Computed values

We ran transition-state theory on HSE06-D3(BJ)//r²SCAN+rVV10 on Mo(CO)6 adsorbed on a full inhibitor layer of octylphosphonic acid (bound by OctPO3H2 + OH* → PC8H18O3* + H2O; 4.1 per nm²) on non-crystalline SiO$_{2}$ with 4.1 surface OH groups per square nanometer (1.45 nm² surface unit cell) (remark: not checked against measurements; one patch of a glass that a learned potential made; the slab has a lower form; with estimated vibrations) and found that its Arrhenius activation energy of molecular desorption at 250 °C is 0.41 eV, its log10 k$_{des}$ (k$_{des}$ in s⁻¹) for desorption of the intact molecule at 150 °C is 11.5, its log10 k$_{des}$ (k$_{des}$ in s⁻¹) for desorption of the intact molecule at 250 °C is 12.5 and its log10 k$_{des}$ (k$_{des}$ in s⁻¹) for desorption of the intact molecule at 350 °C is 13.1.
We ran transition-state theory on rev-vdW-DF2//r²SCAN+rVV10 on bis(ethylcyclopentadienyl)ruthenium adsorbed on a full inhibitor layer of (dimethylamino)trimethylsilane (bound by SiMe3(NMe2) → SiC3H9* + C2H6N*; 1.1 per nm²) on (2×2)-O/Ru(0001) with 1/4 ML of O at hcp sites (1.76 nm² surface unit cell) (remark: not checked against measurements; with estimated vibrations) and found that its Arrhenius activation energy of molecular desorption at 250 °C is 0.72 eV, its log10 k$_{des}$ (k$_{des}$ in s⁻¹) for desorption of the intact molecule at 150 °C is 9.7, its log10 k$_{des}$ (k$_{des}$ in s⁻¹) for desorption of the intact molecule at 250 °C is 11.3 and its log10 k$_{des}$ (k$_{des}$ in s⁻¹) for desorption of the intact molecule at 350 °C is 12.4.
We ran transition-state theory on r²SCAN+rVV10 on MoCl5 adsorbed on a full inhibitor layer of benzaldehyde (bound by benzaldehyde → benzaldehyde*; 2.2 per nm²), less one molecule per cell, on clean TiN(100) surface (1.78 nm² surface unit cell) (remark: not checked against measurements; the inhibitors move aside, over an unknown barrier; with estimated vibrations) and found that its Arrhenius activation energy of molecular desorption at 400 °C is 5.60 eV, its log10 of the desorption prefactor of the molecularly adsorbed species in s⁻¹ at 400 °C is 19.3, its log10 k$_{des}$ (k$_{des}$ in s⁻¹) for desorption of the intact molecule at 250 °C is -34.7, its log10 k$_{des}$ (k$_{des}$ in s⁻¹) for desorption of the intact molecule at 400 °C is -22.7 and its log10 k$_{des}$ (k$_{des}$ in s⁻¹) for desorption of the intact molecule at 550 °C is -15.1.
When MoO2Cl2 adsorbed on a full inhibitor layer of aniline (bound by aniline → C6H6N* + ½ H2; 2.7 per nm²) on bare W(110) (1.48 nm² cell) is calculated with transition-state theory on r²SCAN+rVV10 (remark: not checked against measurements; with estimated vibrations), the Arrhenius activation energy of molecular desorption at 400 °C is 2.85 eV, the log10 of the desorption prefactor of the molecularly adsorbed species in s⁻¹ at 400 °C is 18.0, the log10 k$_{des}$ (k$_{des}$ in s⁻¹) for desorption of the intact molecule at 250 °C is -9.5, the log10 k$_{des}$ (k$_{des}$ in s⁻¹) for desorption of the intact molecule at 400 °C is -3.3 and the log10 k$_{des}$ (k$_{des}$ in s⁻¹) for desorption of the intact molecule at 550 °C is 0.5.
When H2O adsorbed on a full inhibitor layer of trimethoxy(phenyl)silane (bound by SiPh(OMe)3 + H* → SiC8H11O2* + CH4O; 2.5 per nm²) on non-crystalline HfO$_{2}$ with 6.7 surface OH groups per square nanometer (1.19 nm² surface unit cell) is calculated with transition-state theory on r²SCAN+rVV10 (remark: this method missed its lab check on layers' densities and losses; one patch of a glass that a learned potential made), the Arrhenius activation energy of molecular desorption at 250 °C is 0.69 eV, the log10 of the desorption prefactor of the molecularly adsorbed species in s⁻¹ at 250 °C is 16.5, the log10 k$_{des}$ (k$_{des}$ in s⁻¹) for desorption of the intact molecule at 150 °C is 8.2, the log10 k$_{des}$ (k$_{des}$ in s⁻¹) for desorption of the intact molecule at 250 °C is 9.8, the log10 k$_{des}$ (k$_{des}$ in s⁻¹) for desorption of the intact molecule at 350 °C is 10.9 and the log10 k$_{des}$ (k$_{des}$ in s⁻¹) for desorption of the intact molecule at 450 °C is 11.6.
When MoO2Cl2 adsorbed on a full inhibitor layer of aniline (bound by aniline → C6H6N* + ½ H2; 3.7 per nm²), less one molecule per cell, on clean Cu(110) (1.08 nm² surface unit cell) is calculated with transition-state theory on rev-vdW-DF2//r²SCAN+rVV10 (remark: not checked against measurements; with estimated vibrations), the Arrhenius activation energy of molecular desorption at 400 °C is 2.02 eV, the log10 k$_{des}$ (k$_{des}$ in s⁻¹) for desorption of the intact molecule at 250 °C is -2.3, the log10 k$_{des}$ (k$_{des}$ in s⁻¹) for desorption of the intact molecule at 400 °C is 2.1 and the log10 k$_{des}$ (k$_{des}$ in s⁻¹) for desorption of the intact molecule at 550 °C is 4.8.